DFT results

compound & space group & system & theory & remark & surface energy [J/m²] \\
\hline
FeCo$_{3}$Pd$_{2}$ & P3m1, #156 & (11$\bar{2}$0) face, thickness t = 7.8 Å & HSEsol & doubtful: it includes the strain energy of another functional's geometry & 1.84 \\